Calculations on orthorhombic Mg₂MnO₄ in Cmmm, #65 with r2SCAN+U yield a mean Bader atomic volume of magnesium of 4.6 Å^3, a mean Bader atomic volume of manganese of 6.6 Å^3 and a mean Bader atomic volume of oxygen of 14.1 Å^3.